Simulation summary

formula & space group & theory & computed bandgap energy [eV] \\
\hline
TiBa$_3$As$_4$ & Pnma, No. 62 & HSE06 & 1.03 \\
NaMgF$_3$ (sodium magnesium fluoride) & Pm$\bar{3}$m, No. 221 & HSE06 & 8.35 \\
Np2Se5 & P42/nmc & HSE06 & 0.00 \\
Zn$_2$Tl$_3$F$_7$ & I4/mmm, No. 139 & HSE06 & 4.82 \\
Se$_2$S & P2$_1$, No. 4 & r²SCAN+rVV10 & 1.63 \\
ULiK$_2$Se$_4$ & P2/m, No. 10 & HSE06 & 1.83 \\
Ca$_4$Na$_3$RbCl$_{12}$ & Im$\bar{3}$, No. 204 & HSE06 & 6.78 \\
Ag$_2$EuGeSe$_4$ & I222, No. 23 & HSE06 & 0.64 \\
NbRbCl$_6$ & C2/c, No. 15 & HSE06 & 3.31 \\
InY$_9$Si$_3$S$_{21}$ & R3, No. 146 & HSE06 & 3.00 \\
Au$_2$Sc$_3$La & Pmc2$_1$, No. 26 & r2SCAN & 0.00 \\
CuNpF6 & I4/m, no. 87 & HSE06 & 3.69 \\
AgRbH$_2$ & I$\bar{4}$2d, No. 122 & HSE06 & 3.37 \\
ordered CoAs$_{0.5}$P$_{0.5}$ & Pmn2$_1$, No. 31 & HSE06 & 0.00 \\
YGdBr$_6$ & C2, No. 5 & r²SCAN+rVV10 & 3.37 \\
Co$_4$Ca$_3$As$_4$ & I$\bar{4}$3m, No. 217 & HSE06 & 0.00 \\